{"formula": "SiHCl3 adsorbate on the Si termination of CoSi2(111) with an existing PF3 adlayer (1.8 PF3 nm⁻²)", "case": "slab area 1.12 × 10⁻¹⁴ cm² per cell", "xc": "r²SCAN+rVV10//rev-vdW-DF2", "remark": "the same calculation in rev-vdW-DF2 missed its lab check on clean surfaces", "adsorption energy (negative if bound) [eV]": -0.49, "change in adsorption energy from the clean surface (positive if weaker) [eV]": -0.09}
{"formula": "an O vacancy holding one H in amorphous In-Ti oxide (In:Ti = 5:1)", "case": "charge 0, with H bonded to In at 1.88 Å, In at 2.00 Å, and 2.21 Å from the nearest O", "xc": "r²SCAN", "remark": "a learned potential made the glass", "Bader charge of H [e]": -0.42}
{"formula": "clean GaAs(111)B-(2×2) surface", "case": "reaction PH2C(CH3)3(g) → PHC(CH3)3* + H* (dissociative adsorption) at two atoms of one trimer (bare As and bare As), slab model with a 1.66 nm² lateral cell", "xc": "RPBE//r²SCAN+rVV10", "remark": "r2SCAN+rVV10 missed its lab check on barriers", "activation barrier (from the adsorbed state) [eV]": 2.06, "transition-state energy (relative to the separated reactants) [eV]": 2.34, "reverse barrier [eV]": 1.35, "overall barrier (largest rise from any state to a later one) [eV]": 2.34}
{"formula": "m-zirconia", "case": "Hg_Zr defect, charge -1, spin 1/2, about C1 symmetry, nucleus: Zr with 7 O at 2.06 to 2.29 Å, 2.11 Å from the atom with the most spin", "xc": "PBEsol on HSE06 geometries", "remark": "this charge is never the stable one", "quadrupole coupling eQVzz/h of ⁹¹Zr [MHz]": -24.1, "net spin on the atom (in its Voronoi cell) [electrons]": -0.001}
{"formula": "m-hafnium oxide", "case": "S_O-Mg_Hf, defect charge +2, O site with CN = 3, C1 point symmetry", "xc": "r²SCAN", "mean distance from S to 2 O neighbours (for the defect's S) [Å]": 1.594, "net spin moment [μB]": 0}
{"formula": "Cu diffusion along the coincidence interface of Ru(0001) with N-terminated TiN(111)", "case": "lattices matched 16:13 by surface cells, in-plane rotation 13.9°, TiN lattice strained to fit by 0.3% and 0.3%", "xc": "RPBE", "remark": "the same calculation in r2SCAN missed its lab check; an idealized interface; not relaxed in its magnetic state", "migration barrier of the pair of substitutional Cu and a vacancy on Ru sites (along [2-1-10]) [eV]": 2.20, "migration barrier of the pair of substitutional Cu and a vacancy on Ru sites (along [01-10]) [eV]": 2.20}
{"formula": "amorphous In-Ga-O with In:Ga = 2:1", "case": "O atom (bonded to 4 In and 1 Ga; 2.86 Å from the defect) at an O vacancy holding one H (charge +1; as H on metal; the missing O was bonded to 4 In; nearest metals In at 2.0 Å, In at 2.2 Å, In at 2.3 Å, In at 2.6 Å and In at 3.6 Å)", "xc": "r²SCAN", "remark": "not checked against measurements; a learned potential made the glass; without the cell's charged background, about 0.2 eV higher per unit of positive charge; with the core hole its sign may differ", "initial-state O 1s binding-energy shift (relative to its element's mean in the defect-free film) [eV]": -0.07, "initial-state O 1s binding-energy shift (relative to the same atom without the defect) [eV]": -0.04}
{"formula": "amorphous In-Ga-O with In:Ga = 1:2", "case": "Ga atom (bonded to 4 O; 3.22 Å from the defect) at an O vacancy holding one H (charge +1; as H on metal; the missing O was bonded to 1 In and 2 Ga; nearest metals Ga at 1.7 Å, In at 2.0 Å, Ga at 2.6 Å, Ga at 3.3 Å and In at 3.4 Å)", "xc": "r²SCAN", "remark": "not checked against measurements; a learned potential made the glass; without the cell's charged background, about 0.2 eV higher per unit of positive charge; with the core hole its sign may differ", "initial-state Ga 1s binding-energy shift (relative to its element's mean in the defect-free film) [eV]": -0.24, "initial-state Ga 1s binding-energy shift (relative to the same atom without the defect) [eV]": -0.02}
{"formula": "Ni(CH2CHCH2)2–NiSi(010) adsorption system (nickel/silicon surface termination, Miller indices in the b < a < c setting)", "xc": "r²SCAN+rVV10//rev-vdW-DF2", "remark": "the same calculation in rev-vdW-DF2 missed its lab check on binding energies; some starts fell apart, so it may be short-lived", "harmonic free energy of adsorption at 10 Pa (200 °C) [eV]": -2.53, "harmonic free energy of adsorption at 10 Pa (300 °C) [eV]": -2.22, "harmonic free energy of adsorption at 10 Pa (400 °C) [eV]": -1.92}
{"formula": "gaseous InCl2(hmds)", "case": "name: (bis(trimethylsilyl)amido)dichloroindium", "xc": "binary-encounter-Bethe (BEB) theory on G0W0 levels//ωB97X-D3(BJ)", "remark": "not checked against measurements", "total electron-impact ionization cross section at 70 eV [Å²]": 38.2, "total electron-impact ionization cross section at 100 eV [Å²]": 36.9, "total electron-impact ionization cross section at 200 eV [Å²]": 28.9, "total electron-impact ionization cross section at 500 eV [Å²]": 16.8, "total electron-impact ionization cross section at 1000 eV [Å²]": 10.2}
{"formula": "SiH4 adsorbed on Mo(321) with an Cl precoverage of 7.2 nm⁻²", "case": "slab area 1.11 × 10⁻¹⁴ cm² per cell", "xc": "rev-vdW-DF2", "remark": "an adsorbed state may be short-lived; it may split as it lands", "shortest bond from adsorbate Si to surface Mo [Å]": 2.58, "shortest bond from adsorbate H to surface Mo [Å]": 1.84, "longest Si-H bond length within the adsorbate [Å]": 1.73}
{"formula": "h-boron nitride", "case": "C_B-Al_B, at the measured lattice, charge 0, spin 1/2, about C1 symmetry, nucleus: B with 3 N at 1.43 to 1.44 Å, 2.47 Å from the atom with the most spin", "xc": "PBEsol on HSE06 geometries", "isotropic ¹¹B hyperfine coupling a [MHz]": 1.86, "axial ¹¹B hyperfine coupling b (A∥ = a + 2b) [MHz]": 2.14, "quadrupole coupling eQVzz/h of ¹¹B [MHz]": 3.21, "net spin on the atom (in its Voronoi cell) [electrons]": 0.035}
{"formula": "orthorhombic titanium disilicide", "sg": "Cmcm", "case": "scandium diffusion by exchange with a vacancy, substituting for Ti, with an Ti vacancy partner, cell setting a < c < b", "xc": "RPBE on r²SCAN geometries", "remark": "not checked against measurements; an upper bound; activation energies built on it missed their lab check", "migration barrier (along [001]) [eV]": 4.78, "upper bound on the migration barrier (within the (010) plane) [eV]": 5.22, "upper bound on the migration barrier (in all three dimensions) [eV]": 6.14, "top of the highest hop in which the guest moves (above the lowest guest-vacancy pair) [eV]": 4.24}
{"formula": "hexagonal tungsten carbide", "sg": "P-6m2", "case": "structure type WC, tensile axis ∥ [0001], other σij = 0", "xc": "r²SCAN", "remark": "past the first instability in r2SCAN", "shortest W-C distance (among the unstrained crystal's neighbours, at the highest stress) [Å]": 2.42, "longest W-C distance (among the unstrained crystal's neighbours, at the highest stress) [Å]": 2.42}
{"formula": "Ni_6 on single-layer MoTe2", "case": "no reaction with the surface", "xc": "GGA-PBEsol", "remark": "the same calculation in r2SCAN+rVV10 missed its lab check; an atom lies within the surface; rests on an intact structure that is metastable against reacting with the surface; the flat form isn't level", "energy of the heaped or upright form less the flat-lying form [eV]": -1.15}
{"formula": "cubic diamond (carbon)", "case": "Au_C defect, charge +2, spin 1/2, about C3v symmetry, nucleus: C with 4 C at 1.50 to 1.56 Å and 1 Au at 2.54 Å, 1.5 Å from the atom with the most spin, mean of 3 alike", "xc": "HSE", "principal ¹³C hyperfine value (smallest in size) [MHz]": -15.6, "principal ¹³C hyperfine value (middle in size) [MHz]": -19.9, "principal ¹³C hyperfine value (largest in size) [MHz]": -21.2, "core-polarization part of the isotropic ¹³C hyperfine coupling [MHz]": 1.11}
{"formula": "SiO2 on 4H-SiC(1-100)", "case": "O atom (bonded to 1 C at 1.45 Å and 1 Si at 1.63 Å with an angle of 118°; 2.6 Å from the defect's centre; 1.0 Å into the amorphous SiO2 from the interface) at a Si dangling bond (backed by three C) (charge -1; 0.2 Å into the 4H-SiC from the interface) in a stack", "xc": "HSE", "remark": "one small model of the interface", "intrinsic-atomic-orbital (IAO) charge of O (ground state) [e]": -0.66}
{"formula": "AlN, layered hexagonal, buckling suppressed by constraint, cation-site dopants Ca (8.33%) and Ti (8.33%)", "case": "Al40Ca4Ti4N48 SQS supercell, one configuration, coherent with wurtzite (0001) at +1% biaxial strain", "xc": "LDA", "remark": "not checked against measurements", "energy relative to the wurtzite film [meV per formula unit]": 253.2}
{"formula": "the reaction MoP(PF3)2* → Mo(PF3)2* + P* on Mo/N-terminated β-Mo2N(001)", "xc": "RPBE//rev-vdW-DF2", "remark": "the saddle has no imaginary mode on a rigid slab", "activation barrier from the adsorbed reactant [eV]": 0.25}
{"formula": "cubic rhodium aluminide", "sg": "Pm-3m", "case": "I bound to the Al vacancy, 8 Rh and 6 Al around the iodine atom", "xc": "r²SCAN", "remark": "rough, from a coarse k-mesh", "relaxation volume [Å³]": 15.3}
{"formula": "zircon (ZrSiO4)", "case": "N_O defect", "xc": "r²SCAN", "Bader charge of the N atom (defect charge +5) [e]": 0.64, "Bader charge of the N atom (defect charge +4) [e]": 0.41, "Bader charge of the N atom (defect charge 0) [e]": -1.45, "Bader charge of the N atom (defect charge -1) [e]": -1.94}
{"formula": "gas-phase reaction Co(acac)2 + O → Co(CH3C(O)CHC(CH2)O)(acac) + OH", "case": "acac: acetylacetonate", "xc": "transition-state theory with Eckart tunneling on ωB97M-V//ωB97X-D3(BJ)", "remark": "not checked against measurements; the pair may be trapped as a complex", "log10 of the reaction probability per collision (100 °C, sextet path, high-pressure limit)": -6.0, "log10 of the reaction probability per collision (200 °C, sextet path, high-pressure limit)": -5.5, "log10 of the reaction probability per collision (300 °C, sextet path, high-pressure limit)": -5.1, "log10 of the reaction probability per collision (400 °C, sextet path, high-pressure limit)": -4.8}
{"formula": "Si-N bond cleavage in Si(NHSiH3)2(OH)-NHSiH3 (silicon nitride cluster model) by CH3COOH in water", "case": "1 M etchant, 3 more waters treated explicitly, associative channel", "xc": "PBE0-D3(BJ)/SMD//B3LYP-D4", "remark": "this method missed its lab check; ωB97M-V's Si-N barriers are far below those from measured etch rates", "Gibbs energy barrier at 25 °C (largest rise from the reactants or any minimum reached first) [kJ/mol]": 56.3, "log10 of the Eyring rate per bond in s⁻¹ (25 °C, 1 mol/L of etchant)": 2.9}
{"formula": "cyclo-CH(SiCl3)CHCHCHCH_ads at the Si/Ti-terminated Ti5Si3(0001) surface", "xc": "rev-vdW-DF2", "remark": "this method missed its lab check; the program warned about an electronic state", "adsorption energy (negative if bound) [eV]": -2.30, "formation energy (against HCl(g), SiH4(g), CH4(g) and H2(g)) [eV]": 1.14}